Calculated properties

We ran PBEsol on Zn2PdAgTi8 (I4/mmm) and found that its longitudinal wave speed c_L in a polycrystal is 5.687 km s⁻¹, its transverse sound velocity v_t of the polycrystalline aggregate is 2.942 km s⁻¹ and its elastic Debye temperature θ_D is 390.0 K.
When Ag5Pt2Ni (Cmmm) is calculated with HSE06, the longitudinal wave speed c_L in a polycrystal is 3.682 km s⁻¹, the transverse sound velocity v_t of the polycrystalline aggregate is 1.614 km s⁻¹ and the elastic Debye temperature θ_D is 214.4 K.
We ran PBEsol on Pt3Co (I4/mmm) and found that its longitudinal wave speed c_L in a polycrystal is 4.607 km s⁻¹, its transverse sound velocity v_t of the polycrystalline aggregate is 2.331 km s⁻¹ and its elastic Debye temperature θ_D is 322.2 K.
We ran PET-OMat-S (machine-learned potential) on LiScAuAl (F-43m) and found that its longitudinal wave speed c_L in a polycrystal is 4.883 km s⁻¹, its transverse sound velocity v_t of the polycrystalline aggregate is 2.805 km s⁻¹ and its elastic Debye temperature θ_D is 363.1 K.
We ran PET-OMat-S (machine-learned potential) on Sc4C3 (I-43d) and found that its longitudinal wave speed c_L in a polycrystal is 6.665 km s⁻¹, its transverse sound velocity v_t of the polycrystalline aggregate is 3.389 km s⁻¹ and its elastic Debye temperature θ_D is 474.5 K.
We ran PBEsol on Cu2RhFe (I-4m2) and found that its longitudinal wave speed c_L in a polycrystal is 5.458 km s⁻¹, its transverse sound velocity v_t of the polycrystalline aggregate is 2.724 km s⁻¹ and its elastic Debye temperature θ_D is 396.9 K.
When MnAgCuSiS4 (I-4) is calculated with r2SCAN, the longitudinal wave speed c_L in a polycrystal is 5.117 km s⁻¹, the transverse sound velocity v_t of the polycrystalline aggregate is 2.403 km s⁻¹ and the elastic Debye temperature θ_D is 297.7 K.
We ran HSE06 on B1 magnesium telluride and found that its longitudinal wave speed c_L in a polycrystal is 4.441 km s⁻¹, its transverse sound velocity v_t of the polycrystalline aggregate is 2.636 km s⁻¹ and its elastic Debye temperature θ_D is 293.2 K.
We ran PBEsol on ZrCr2S4 (C2/m) and found that its longitudinal wave speed c_L in a polycrystal is 6.060 km s⁻¹, its transverse sound velocity v_t of the polycrystalline aggregate is 3.473 km s⁻¹ and its elastic Debye temperature θ_D is 444.2 K.
When GaAl3SbAs3 (R3m) is calculated with PET-MAD-S 1.6 (machine-learned potential), the longitudinal wave speed c_L in a polycrystal is 5.115 km s⁻¹, the transverse sound velocity v_t of the polycrystalline aggregate is 2.940 km s⁻¹ and the elastic Debye temperature θ_D is 334.9 K.
We ran PET-OMAD-S (machine-learned potential) on Rh6Ca2B (Fm-3m) and found that its longitudinal wave speed c_L in a polycrystal is 5.385 km s⁻¹, its transverse sound velocity v_t of the polycrystalline aggregate is 2.782 km s⁻¹ and its elastic Debye temperature θ_D is 379.7 K.
We ran r2SCAN on Li6P2Te3Se5 (P1) and found that its longitudinal wave speed c_L in a polycrystal is 3.232 km s⁻¹, its transverse sound velocity v_t of the polycrystalline aggregate is 1.624 km s⁻¹ and its elastic Debye temperature θ_D is 183.8 K.